Simulation summary

With hybrid DFT (HSE06), we obtain for indium substituting for silicon (4-fold site) in Zr2NiSi2 (C2/m, no. 12) (1/12 substitution) (remark: doubtful: the average over energy may be far from the value at the Fermi level itself, and can even change the other way) a DOS near EF (about ±0.4 eV) of 0.371 states/eV per atom.

With SOGGA, we obtain for a neutral Ba vacancy in BaSrPdAg (F-43m) (32-atom cell, from the pure elements) a formation energy E_f of 2.12 eV.

Calculations on a (110)-oriented Pt3Au surface (Pmmm, no. 47) (slab thickness = 6.9 Å) with hybrid DFT (HSE06) yield a computed VBM–CBM gap of 0.00 eV.

With DFT (r2SCAN), we obtain for TiVWMn (F-43m) a ΔHf of 0.00 eV atom⁻¹.